| Crystal | Symmetry | Theory | Remark | Heat of formation [eV/atom] |
|---|---|---|---|---|
| WPt3 | No. 221 | RPA@PBEsol | doubtful: it includes the strain energy of another functional's geometry | -0.05 |
| ordered GaAs0.25Sb0.75 | No. 160 | DFT (PBEsol) | - | -0.15 |
| In4Al3Sb4As3 | No. 160 | r2SCAN meta-GGA | - | -0.30 |
| MoSnO4 | No. 198 | GAM | - | -1.63 |